crystal & symmetry & system & functional & result & measured \\
\hline
Al2Ga2BAs5 & Cm, No. 8 & 53% unlike-species pairs, Cm ordering & DFT-r2SCAN & energy relative to the Cm ordering with 58% unlike pairs 0.278 meV per atom & - \\
Ag2Cu2Rh3 & Cmcm, No. 63 & - & DFT-PBEsol & near-Fermi-level density of states (DOS, window half-width ≈ 0.4 eV) 0.945 states/eV per atom; spin polarization near the Fermi level -3.94 %; maximum atom-resolved spin moment 0.268 Bohr magnetons & - \\
CrSc3N4 & P2/c, No. 13 & - & DFT-PBEsol & formation enthalpy -1.71 eV atom⁻¹ & - \\
GaBPAs & Pmm2, No. 25 & - & DFT-r2SCAN & formation enthalpy -0.17 eV atom⁻¹ & - \\
SnGe2STe2 & Imm2 & - & DFT-r2SCAN & calculated electronic band gap 0.00 eV & - \\
Pb4S3Te & C2/m & -0.75% uniaxial strain along [100] & DFT-HSE06 & calculated lowest direct band-gap energy E_dir 0.970 eV; strain-induced change in total energy 0.274 meV per atom; stress along the uniaxial loading direction (positive for tension) -0.382 GPa & - \\
pyrite-type PbO2 & - & - & MACE-MPA-0 (machine-learned potential) & formation enthalpy -0.95 eV atom⁻¹ & PbO2 (tetragonal, P42/mnm): formation enthalpy -277 kJ/mol \\
Y4La & R-3m, No. 166 & - & MS-PBEl & formation enthalpy 0.03 eV atom⁻¹ & - \\
C4H12F2CuN20 & P4nc, No. 104 & - & HSE06+D3(BJ) & C44 14.31 GPa; maximum atom-resolved spin moment 0.775 Bohr magnetons; Hill-averaged Poisson ratio 0.242 & - \\
CrNb3ZrN5 & Imm2, No. 44 & - & DFT-r2SCAN & near-Fermi-level density of states (DOS, window half-width ≈ 0.2 eV) 0.411 states/eV per atom; spin polarization near the Fermi level 2.09 %; maximum atom-resolved spin moment 2.457 Bohr magnetons & - \\
AlAu3Sr2Ge4 & P-4m2, No. 115 & - & MS-B86bl & near-Fermi-level density of states (DOS, window half-width ≈ 0.2 eV) 0.296 states/eV per atom & - \\
PtZr2HfSe8 & P2/m, No. 10 & - & r2SCAN+D3(BJ) & lattice parameter a 6.139 Å; b-axis lattice constant 3.764 Å; unit cell dimension c 12.55 Å; volumetric mass density 6.804 g/cm^3; mean NN distance 2.616 Å; lattice parameter β (conventional cell) 91.00 degrees & - \\